First-principles data

## hexagonal lanthanum sesquioxide (P3̄m1), Va_O, charge +1, spin 1/2, on the O site with 6 La at a mean 2.73 Å, about D3d symmetry, nucleus: La with 7 O at 2.35 to 2.75 Å, 3.82 Å from the atom with the most spin, mean of 6 alike
DD-PBE0 on HSE06 geometries results
remark: the isotropic part lacks core polarization
¹³⁹La isotropic hyperfine coupling constant: 10.2 MHz
b(¹³⁹La) (A∥ = a_iso + 2b): 0.17 MHz